Relaxed structures from a DFT study of CHCCHC adsorbed on Rh(100)

They can include metastable forms and reference structures, such as a clean host or a free molecule. Learned potentials proposed many of the starting structures, and made any amorphous part.

A slab (C4H2Rh80), relaxed in rev-vdW-DF2 with the first 48 atoms held:
86
Lattice="10.7803 0 0 0 10.7803 0 0 0 22.5" pbc="T T F"
Rh 0 0 6
Rh 2.695 0 6
Rh 5.39 0 6
Rh 8.085 0 6
Rh 0 2.695 6
Rh 2.695 2.695 6
Rh 5.39 2.695 6
Rh 8.085 2.695 6
Rh 0 5.39 6
Rh 2.695 5.39 6
Rh 5.39 5.39 6
Rh 8.085 5.39 6
Rh 0 8.085 6
Rh 2.695 8.085 6
Rh 5.39 8.085 6
Rh 8.085 8.085 6
Rh 1.347 1.347 7.906
Rh 4.043 1.347 7.906
Rh 6.738 1.347 7.906
Rh 9.433 1.347 7.906
Rh 1.347 4.043 7.906
Rh 4.043 4.043 7.906
Rh 6.738 4.043 7.906
Rh 9.433 4.043 7.906
Rh 1.347 6.738 7.906
Rh 4.043 6.738 7.906
Rh 6.738 6.738 7.906
Rh 9.433 6.738 7.906
Rh 1.347 9.433 7.906
Rh 4.043 9.433 7.906
Rh 6.738 9.433 7.906
Rh 9.433 9.433 7.906
Rh 0 0 9.811
Rh 2.695 0 9.811
Rh 5.39 0 9.811
Rh 8.085 0 9.811
Rh 0 2.695 9.811
Rh 2.695 2.695 9.811
Rh 5.39 2.695 9.811
Rh 8.085 2.695 9.811
Rh 0 5.39 9.811
Rh 2.695 5.39 9.811
Rh 5.39 5.39 9.811
Rh 8.085 5.39 9.811
Rh 0 8.085 9.811
Rh 2.695 8.085 9.811
Rh 5.39 8.085 9.811
Rh 8.085 8.085 9.811
Rh 1.345 1.345 11.729
Rh 4.04 1.345 11.728
Rh 6.731 1.352 11.716
Rh 9.431 1.35 11.73
Rh 1.349 4.03 11.729
Rh 4.042 4.048 11.734
Rh 6.737 4.045 11.731
Rh 9.433 4.035 11.743
Rh 1.355 6.729 11.719
Rh 4.049 6.736 11.744
Rh 6.75 6.745 11.75
Rh 9.437 6.722 11.722
Rh 1.352 9.44 11.725
Rh 4.037 9.432 11.742
Rh 6.73 9.437 11.723
Rh 9.434 9.435 11.7
Rh 8.071 2.684 13.547
Rh 2.681 8.082 13.547
Rh 2.684 0.003 13.554
Rh 5.389 0.01 13.551
Rh 8.079 0.034 13.628
Rh 0.011 2.669 13.553
Rh 2.691 2.69 13.551
Rh 5.392 2.693 13.55
Rh -0.001 5.361 13.633
Rh 2.685 5.382 13.553
Rh 5.401 5.382 13.557
Rh 8.102 5.376 13.648
Rh 0.008 8.05 13.63
Rh 5.377 8.09 13.551
Rh 10.773 10.753 13.648
Rh 8.034 8.104 13.681
C 9.402 9.588 14.582
C 9.488 7.33 15.032
C 9.461 5.927 15.122
C 9.03 8.58 15.561
H 9.461 5.375 16.073
H 8.476 8.756 16.49

A slab (C4H2Rh80), relaxed in rev-vdW-DF2 with the first 48 atoms held:
86
Lattice="10.7803 0 0 0 10.7803 0 0 0 22.5" pbc="T T F"
Rh 0 0 6
Rh 2.695 0 6
Rh 5.39 0 6
Rh 8.085 0 6
Rh 0 2.695 6
Rh 2.695 2.695 6
Rh 5.39 2.695 6
Rh 8.085 2.695 6
Rh 0 5.39 6
Rh 2.695 5.39 6
Rh 5.39 5.39 6
Rh 8.085 5.39 6
Rh 0 8.085 6
Rh 2.695 8.085 6
Rh 5.39 8.085 6
Rh 8.085 8.085 6
Rh 1.347 1.347 7.906
Rh 4.043 1.347 7.906
Rh 6.738 1.347 7.906
Rh 9.433 1.347 7.906
Rh 1.347 4.043 7.906
Rh 4.043 4.043 7.906
Rh 6.738 4.043 7.906
Rh 9.433 4.043 7.906
Rh 1.347 6.738 7.906
Rh 4.043 6.738 7.906
Rh 6.738 6.738 7.906
Rh 9.433 6.738 7.906
Rh 1.347 9.433 7.906
Rh 4.043 9.433 7.906
Rh 6.738 9.433 7.906
Rh 9.433 9.433 7.906
Rh 0 0 9.811
Rh 2.695 0 9.811
Rh 5.39 0 9.811
Rh 8.085 0 9.811
Rh 0 2.695 9.811
Rh 2.695 2.695 9.811
Rh 5.39 2.695 9.811
Rh 8.085 2.695 9.811
Rh 0 5.39 9.811
Rh 2.695 5.39 9.811
Rh 5.39 5.39 9.811
Rh 8.085 5.39 9.811
Rh 0 8.085 9.811
Rh 2.695 8.085 9.811
Rh 5.39 8.085 9.811
Rh 8.085 8.085 9.811
Rh 1.347 1.342 11.734
Rh 4.042 1.345 11.731
Rh 6.738 1.354 11.743
Rh 9.435 1.36 11.729
Rh 1.344 4.045 11.728
Rh 4.036 4.038 11.716
Rh 6.736 4.039 11.73
Rh 9.43 4.046 11.729
Rh 1.342 6.739 11.742
Rh 4.035 6.733 11.723
Rh 6.739 6.736 11.7
Rh 9.437 6.73 11.725
Rh 1.354 9.434 11.743
Rh 4.055 9.426 11.75
Rh 6.742 9.449 11.722
Rh 9.441 9.441 11.719
Rh 5.376 2.706 13.547
Rh 10.768 8.088 13.547
Rh 2.706 0.008 13.557
Rh 5.408 0.013 13.649
Rh 8.085 0.029 13.633
Rh 10.771 0.008 13.553
Rh 2.698 2.697 13.55
Rh 8.096 2.721 13.553
Rh 10.777 2.701 13.552
Rh 2.694 5.38 13.551
Rh 5.384 5.355 13.629
Rh 8.076 5.419 13.649
Rh 10.77 5.387 13.554
Rh 2.683 8.08 13.551
Rh 8.095 8.122 13.629
Rh 5.34 8.065 13.678
C 6.701 6.576 14.585
C 6.794 8.837 15.031
C 6.768 10.24 15.122
C 6.33 7.59 15.559
H 6.771 0.01 16.073
H 5.765 7.418 16.482

A slab (C4H2Rh80), relaxed in rev-vdW-DF2 with the first 48 atoms held:
86
Lattice="10.7803 0 0 0 10.7803 0 0 0 22.5" pbc="T T F"
Rh 0 0 6
Rh 2.695 0 6
Rh 5.39 0 6
Rh 8.085 0 6
Rh 0 2.695 6
Rh 2.695 2.695 6
Rh 5.39 2.695 6
Rh 8.085 2.695 6
Rh 0 5.39 6
Rh 2.695 5.39 6
Rh 5.39 5.39 6
Rh 8.085 5.39 6
Rh 0 8.085 6
Rh 2.695 8.085 6
Rh 5.39 8.085 6
Rh 8.085 8.085 6
Rh 1.347 1.347 7.906
Rh 4.043 1.347 7.906
Rh 6.738 1.347 7.906
Rh 9.433 1.347 7.906
Rh 1.347 4.043 7.906
Rh 4.043 4.043 7.906
Rh 6.738 4.043 7.906
Rh 9.433 4.043 7.906
Rh 1.347 6.738 7.906
Rh 4.043 6.738 7.906
Rh 6.738 6.738 7.906
Rh 9.433 6.738 7.906
Rh 1.347 9.433 7.906
Rh 4.043 9.433 7.906
Rh 6.738 9.433 7.906
Rh 9.433 9.433 7.906
Rh 0 0 9.811
Rh 2.695 0 9.811
Rh 5.39 0 9.811
Rh 8.085 0 9.811
Rh 0 2.695 9.811
Rh 2.695 2.695 9.811
Rh 5.39 2.695 9.811
Rh 8.085 2.695 9.811
Rh 0 5.39 9.811
Rh 2.695 5.39 9.811
Rh 5.39 5.39 9.811
Rh 8.085 5.39 9.811
Rh 0 8.085 9.811
Rh 2.695 8.085 9.811
Rh 5.39 8.085 9.811
Rh 8.085 8.085 9.811
Rh 1.328 1.349 11.729
Rh 9.42 1.335 11.739
Rh 4.019 1.366 11.71
Rh 1.346 4.041 11.722
Rh 6.743 4.036 11.737
Rh 9.429 4.03 11.726
Rh 4.044 4.064 11.728
Rh 1.363 6.744 11.729
Rh 6.752 6.732 11.726
Rh 9.448 6.718 11.699
Rh 1.34 9.434 11.734
Rh 4.026 9.438 11.737
Rh 6.729 9.428 11.721
Rh 9.432 9.428 11.734
Rh 6.731 1.332 11.753
Rh 4.066 6.762 11.751
Rh 2.679 2.711 13.545
Rh 5.38 2.738 13.543
Rh 0.005 5.383 13.547
Rh 8.104 5.372 13.55
Rh 0.005 8.064 13.541
Rh 2.641 -0.001 13.635
Rh 10.767 0.006 13.558
Rh 5.327 0.147 13.632
Rh 8.088 2.676 13.56
Rh 10.771 2.691 13.552
Rh 2.694 5.388 13.551
Rh 5.397 5.398 13.551
Rh 8.159 8.02 13.641
Rh 2.669 8.065 13.568
Rh 5.382 8.073 13.709
Rh 8.006 10.719 13.702
C 7.199 9.271 14.753
C 4.883 9.514 15.095
C 3.816 10.379 15.203
C 6.083 8.928 15.595
H 3.619 0.166 16.124
H 6.169 8.281 16.474
